{"formula": "CdLi₈Tl₃", "sg": "Cm", "xc": "r2SCAN", "DOS at E_F [per eV per atom]": 0.32}
{"formula": "CdCl₆CrRb₂", "sg": "I4/mmm", "xc": "r2SCAN+U+rVV10", "mean combined spin moment of each Cr atom and the polarization it induces [μB]": 4}
{"formula": "C₁₄H₁₅BrINO₂", "sg": "P-1", "xc": "r2SCAN+rVV10", "average net Bader charge per C atom [e]": 0.19, "average net Bader charge per H atom [e]": 0.07, "average net Bader charge per O atom [e]": -1.20, "average net Bader charge per N atom [e]": -1.36, "average net Bader charge per I atom [e]": 0.18, "average net Bader charge per Br atom [e]": -0.10}
{"formula": "GeIn₃Pd₁₂", "sg": "P4/mmm", "xc": "r2SCAN", "absorptive part of the interband relative permittivity at 3 eV": 11, "absorptive part of the interband relative permittivity at 5 eV": 5.5}
{"formula": "AmCsS₂", "sg": "R-3m", "xc": "r2SCAN+rVV10", "density of states at the Fermi level with spin-orbit coupling [per eV per atom]": 0.59}
{"formula": "Hf₃N₈NbSc₃", "sg": "R-3m", "xc": "r2SCAN", "real part of the relative permittivity at 633 nm": 2.5, "imaginary part of the dielectric constant at a wavelength of 633 nm": 0.71}
{"formula": "P₂Ta", "sg": "C2/m", "xc": "r2SCAN", "R(450 nm) [%]": 45, "R(550 nm) [%]": 47, "R(633 nm) [%]": 46, "R(650 nm) [%]": 45}
{"formula": "PtRh₂", "sg": "Pnma", "xc": "r2SCAN", "absorptive part of the interband relative permittivity at 3 eV": 14, "absorptive part of the interband relative permittivity at 5 eV": 4.2}
{"formula": "Cu₃Sc", "sg": "Pmmn", "xc": "r2SCAN", "DOS at E_F [per eV per atom]": 0.42}
{"formula": "CoPd₂Pt₈", "sg": "C2/m", "xc": "r2SCAN", "plasma energy ħω_p [eV]": 4.32, "Fermi velocity v_F (rms) [×10⁵ m/s]": 2.92, "ρ_0 × λ [×10⁻¹⁶ Ω m²]": 9.31, "lowest Drude plasma frequency [eV]": 4.02, "highest plasma frequency ω_p in any direction [eV]": 4.54, "ρλ product along the best axis [×10⁻¹⁶ Ω m²]": 8.62}
{"formula": "BGaRu₂", "sg": "Cmcm", "xc": "r2SCAN", "single-crystal elastic constant C11 [GPa]": 422, "single-crystal elastic constant C12 [GPa]": 185, "single-crystal elastic constant C13 [GPa]": 164, "single-crystal elastic constant C22 [GPa]": 406, "single-crystal elastic constant C23 [GPa]": 187, "single-crystal elastic constant C33 [GPa]": 479}
{"formula": "HfCoIrGa", "sg": "F-43m", "xc": "r2SCAN", "ΔE_f [eV atom⁻¹]": -0.7}